Simulation summary

At the r²SCAN+rVV10 level, the reaction HfCp(OMe)3 → Hf(C5H5)(OMe)2* + OMe* (HfCp(OMe)3 = (cyclopentadienyl)trimethoxohafnium) at a full inhibitor layer of butanethiol (bound by BuSH → C4H9S* + ½ H2; 6.1 per nm²), less one molecule per cell, on clean Cu(111) (1.48 nm² cell) (remark: the inhibitors move aside, over an unknown barrier) shows a Bader charge of the reacting Cu atom at the transition state of 0.19 e, a Bader charge of the reacting Hf atom at the transition state of 2.42 e and a Bader charge of the reacting O atom at the transition state of -1.17 e.